First-principles data

We ran hybrid DFT (HSE06) on Cr on the Sn site in chalcopyrite BeSnAs2 (I-42d, tetragonal) and found that its charge-state transition level (0/-) referenced to the VBM is 0.30 eV, its charge-state transition level (0/-) under the CBM is 1.03 eV, its charge-state transition level (-/2-) referenced to the VBM is 1.08 eV and its charge-state transition level (-/2-) under the CBM is 0.25 eV.
When Mg on Al's site next to interstitial H in rhombohedral LaAlO3 (R-3c) is calculated with hybrid DFT (HSE06) (remark: a level of Mg_Al–H_i may be missing), the charge-state transition level (2+/+) referenced to the VBM is 0.08 eV, the charge-state transition level (2+/+) under the CBM is 5.38 eV, the charge-state transition level (+/0) referenced to the VBM is 0.20 eV, the charge-state transition level (+/0) under the CBM is 5.26 eV, the charge-state transition level (0/2-) referenced to the VBM is 4.45 eV and the charge-state transition level (0/2-) under the CBM is 1.01 eV.
When a P self-interstitial in ordered InAs0.5P0.5 (P-4m2, tetragonal) is calculated with hybrid DFT (HSE06), the charge-state transition level (+/0) referenced to the VBM is 0.75 eV and the charge-state transition level (+/0) under the CBM is 0.13 eV.
We ran hybrid DFT (HSE06) on a P self-interstitial in chalcopyrite BeGeP2 and found that its charge-state transition level (+/0) referenced to the VBM is 0.91 eV, its charge-state transition level (+/0) under the CBM is 0.71 eV, its charge-state transition level (0/-) referenced to the VBM is 1.00 eV and its charge-state transition level (0/-) under the CBM is 0.62 eV.
We ran DD-RSH-CAM on N on the Ge site in ordered Ge0.3125Si0.6875 (Cm, monoclinic) (site 2a at 0.53 0 0.61) and found that its charge-state transition level (0/-) referenced to the VBM is 0.63 eV and its charge-state transition level (0/-) under the CBM is 0.35 eV.
We ran hybrid DFT (HSE06) on Ru on the Al site in glassy AlN (mean over sites) (remark: this method failed its lab check in oxides; a learned potential made the glass) and found that its charge-state transition level (2+/+) referenced to the VBM is 0.36 eV, its charge-state transition level (2+/+) under the CBM is 3.16 eV, its charge-state transition level (+/0) referenced to the VBM is 1.47 eV, its charge-state transition level (+/0) under the CBM is 2.05 eV, its charge-state transition level (0/-) referenced to the VBM is 2.38 eV and its charge-state transition level (0/-) under the CBM is 1.14 eV.
We ran r2SCAN with HSE06 band edges on W on the Nb site in wolframite InNbO4 and found that its charge-state transition level (+/0) referenced to the VBM is 3.86 eV and its charge-state transition level (+/0) under the CBM is 0.95 eV.
When W on the Sb site in LiSbF6 (R-3, rhombohedral) is calculated with r2SCAN with HSE06 band edges (remark: further charges may be stable), the charge-state transition level (+/0) referenced to the VBM is 5.42 eV and the charge-state transition level (+/0) under the CBM is 2.34 eV.